DFT results

formula; case; functional; remark; energy change on moving the solute from a substitutional site in bulk IrAl to the segregation site [eV]
Σ5 (310)[001] symmetric tilt coincidence-site-lattice boundary in CsCl-type IrAl with Ag occupying the Ir site; solute on the Ir site 2.1 Å away from the interface plane, boundary area of 0.85 nm² per solute atom; r²SCAN; not checked against measurements; -0.46